Simulation summary

When the (001) surface of cubic V4SbSe8 in F-43m, cubic (slab thickness = 15.3 Å) is calculated with r²SCAN, the net magnetic moment μ is 0.58 μB per atom. When the (10-10) surface of hcp barium (slab thickness = 15.0 Å) is calculated with HSE, the calculated electronic band gap is 0.00 eV. Experiment gives bulk Ba (phase not stated) a band gap of 0 eV (metallic, no gap). We ran HSE on monoclinic Nb2Zr4C3N3 in C2/m, monoclinic and found that its DOS within ~0.4 eV of E_F is 0.209 states/eV per atom. When substitutional Na on the Mg site in anti-bixbyite magnesium nitride (1-in-24 replacement) is calculated with GGA-PBEsol, the energy of substitution is 3.22 eV.